Computed values

compound & system & method & remark & log10[uptake rate on Ru(0001) / uptake rate on SiO2] at 150 °C & log10[uptake rate on Ru(0001) / uptake rate on SiO2] at 250 °C \\
\hline
bare Ru(0001) versus amorphous SiO2 with 4.1 OH per nm² & initial uptake of bis(ethylcyclopentadienyl)ruthenium after the inhibitor butanoic acid (100 Pa; a layer with a one-molecule gap in each cell wherever it stays), precursor at 10 Pa & transition-state theory on r²SCAN+rVV10 (no better than guessing on published processes) & this method missed its lab check on sticking probabilities; first steps on ideal surfaces, not a film's selectivity; one patch of a glass that a learned potential made; the slab has a lower form; this approach missed its lab check on selectivity; uptake on Ru(0001) is rough; uptake on SiO2 is rough & 1.2 & 1.2 \\